Calculations on the gas-phase dissociative ionization e⁻ + ReO2(OH) → ReO2 + OH⁺ + 2 e⁻ with CCSD(T)//ωB97X-D3(BJ) (remark: not checked against measurements; some of this molecule's thresholds have a large triples correction) yield a thermochemical threshold Eth(0 K) of 18.15 eV.
With r2SCAN ΔSCF on r2SCAN+rVV10 geometries, we obtain for a surface F atom (bonded to 2 Al; level with the surface's top heavy atom; one of 2 alike) of amorphous Al2O3 with 7.2 F per nm² (remark: its lab check passed, but had no case like this; one small patch, and a learned potential made the glass; the surface is metastable, as it has a lower form) a F 1s ionization potential (IP, relative to vacuum, aligned to one experimental line) of 692.31 eV.